Task: estimate the DD-r2SCANH result for CsK3Na4Se2Te2 [No. 107].
Answer: computed band gap 3.80 eV

Task: estimate the r2SCAN meta-GGA result for LuSc3CS3 [No. 38].
Answer: mean Lu–neighbor distance (6 nearest neighbors) 2.610 Å

Q: What does DFT (PBEsol) give for GeBiTe3 [P-1]?
A: The length of lattice vector a is 4.194 Å, the cell length b is 6.078 Å and the length of lattice vector c is 12.02 Å.

Task: estimate the r2SCAN meta-GGA result for a Fe(Au) center in L12 AuCu3 (on 1 of 8 sublattice sites).
Answer: near-Fermi-level density of states (DOS, window half-width ≈ 0.4 eV) 0.339 states/eV per atom, electron spin polarization in an energy window around E_F -17.47 % and largest local magnetic moment (spin contribution) 3.021 Bohr magnetons

Task: estimate the r2SCAN meta-GGA result for a neutral W-on-Ir antisite (site 3 of 4) in W2Ir9Pt [P4/mmm] (48-atom cell).
Answer: mean outward relaxation of the nearest neighbours around the defect 0.003 Å and maximum change in position of a host atom 0.031 Å

Q: What does r2SCAN+D3(BJ)-ATM give for a V(Cu)^× center in PdCu2In [No. 123] (32-atom host supercell)?
A: The near-Fermi-level density of states (DOS, window half-width ≈ 0.4 eV) is 0.338 states/eV per atom.

Task: estimate the r2SCAN+SOC result for a V(Cl)^× center (site 1 of 3) in La4CoCl5 [No. 12] (supercell size: 30 atoms, reference: pure elements) (remark: doubtful: it includes the strain energy of another functional's geometry).
Answer: E_f 4.56 eV

Task: estimate the DFT (PBEsol) result for the (11-20) ZrNbAlC surface [No. 164] (thickness t = 8.0 Å).
Answer: work function φ 3.26 eV